Simulation summary

PBEsol run on ZrSn3C4 (#215) finished: hole conductivity effective mass (directional harmonic mean) = 0.713 m_e, Hill-averaged shear modulus GH = 62.00 GPa, polycrystalline Young's modulus (Hill) = 161.6 GPa, highest Γ-point phonon frequency of the simulation cell = 692.7 1/cm, mixing energy relative to ZrC and SnC in the F-43m structure = 74.28 meV atom⁻¹
PBE+D3 run on Ga5P2AsSb2 (#8), neutral P vacancy (site 1 of 2), 30-atom cell, from the pure elements (remark: doubtful: it includes the strain energy of another functional's geometry) finished: E_form = 2.7 eV
LDA run on FeCo2Pt (#12) (remark: without LO-TO splitting) finished: top zone-centre optical mode = 271 1/cm
optB88-vdW run on Hf3As2S3 (P-62m) finished: volume per atom = 21 A^3/atom